DFT results

At the MACE-MPA-0 (machine-learned potential) level, the (110) surface of Ba2SrZn (P4mm) (11.4 Å film) shows a surface energy σ of 0.32 J/m². According to PBEsol+D3, Ga2Al2NP3 (11-20) (P3m1, No. 156) (9.2 Å film) (remark: doubtful: it includes the strain energy of another functional's geometry) has a surface energy σ of 0.61 J/m². According to SevenNet-l3i5 (machine-learned potential), the (001) surface plane of indium metal (In) (P4132, No. 213) (6.0 Å film) has a surface energy σ of 0.27 J/m². Experimentally, In (I4/mmm) has a mean surface energy of 0.63 J/m² (generally measured just below the melting point). At the PET-MAD-S 1.6 (machine-learned potential) level, NiCuSb2 (10-10) (P-3m1, No. 164) (7.0 Å film) shows a surface energy σ of 0.72 J/m². At the DFT-r2SCAN level, Mg3ZnAl (110) (C2/m, No. 12) (8.4 Å film) shows a surface energy σ of 0.80 J/m². According to DFT-HSE06, the (100) surface of Zr3SiN (Cmcm) (5.1 Å film) (remark: doubtful: it includes the strain energy of another functional's geometry) has a surface energy σ of 2.39 J/m². According to DFT-HSE06, WMnFeAl (110) (F-43m, No. 216) (6.2 Å film) (remark: doubtful: it includes the strain energy of another functional's geometry) has a surface energy σ of 1.86 J/m². According to SOGGA, Bi2AsSe (11-20) (R-3m, No. 166) (10.2 Å film) (remark: doubtful: it includes the strain energy of another functional's geometry) has a surface energy σ of 0.46 J/m². According to PET-OMat-S (machine-learned potential), YCo2Si2 (100) (I4/mmm, No. 139) (9.6 Å film) has a surface energy σ of 2.03 J/m². According to mBEEF, CaHfV2O8 (100) (I-4m2, No. 119) (10.5 Å film) (remark: doubtful: it includes the strain energy of another functional's geometry) has a surface energy σ of 0.44 J/m². At the HSEsol level, IrRhZnSn (110) (F-43m, No. 216) (8.8 Å film) (remark: doubtful: it includes the strain energy of another functional's geometry) shows a surface energy σ of 1.58 J/m². At the PET-OMAD-S (machine-learned potential) level, Cu5P2 (110) (Ibam, No. 72) (10.2 Å film) shows a surface energy σ of 0.95 J/m². According to DFT-PBEsol, ordered Hg0.6Zn0.4Te (100) (I-4m2, No. 119) (6.7 Å film) has a surface energy σ of 0.25 J/m². At the DFT-r2SCAN level, Mg2Zn3Ga4 (110) (Fmmm, No. 69) (8.8 Å film) (remark: doubtful: the cells may differ in a second way, such as a distortion that only some of them made, so their differences needn't come from the stated change) shows a surface energy σ of 0.67 J/m². According to r2SCAN+rVV10+SOC, ordered Pb2CdS1.5Se1.5 (010) (C2/m, No. 12) (18.5 Å film) (remark: doubtful: it includes the strain energy of another functional's geometry) has a surface energy σ of 0.52 J/m². At the DFT-PBEsol level, K2AgVS4 (010) (Fddd, No. 70) (6.4 Å film) shows a surface energy σ of 0.21 J/m². At the DFT-r2SCAN level, CuBiS2 (11-20) (R-3m, No. 166) (8.3 Å film) shows a surface energy σ of 0.22 J/m². According to DFT-PBEsol, the (110) surface of YPt2Ge (Pnma) (7.6 Å film) has a surface energy σ of 1.39 J/m². According to DFT-HSE06, NiAuAgIn2 (11-20) (P3m1, No. 156) (4.4 Å film) (remark: doubtful: it includes the strain energy of another functional's geometry) has a surface energy σ of 0.80 J/m². At the DFT-HSE06 level, NiSnSb (100) (Pmn21, No. 31) (10.3 Å film) (remark: doubtful: it includes the strain energy of another functional's geometry) shows a surface energy σ of 0.98 J/m². According to DFT-r2SCAN, the (100) surface of Cu2GeSSe2 (Cmc21) (17.3 Å film) has a surface energy σ of 0.21 J/m². At the DFT-r2SCAN level, rhombohedral europium oxide fluoride (0001) (6.4 Å film) shows a surface energy σ of 1.05 J/m². According to DFT-HSE06, La3NiSi3 (010) (Imm2, No. 44) (4.3 Å film) (remark: doubtful: it includes the strain energy of another functional's geometry) has a surface energy σ of 1.25 J/m². According to WC, MnAu2Ga (110) (Fm-3m, No. 225) (4.5 Å film) (remark: doubtful: it includes the strain energy of another functional's geometry) has a surface energy σ of 1.18 J/m².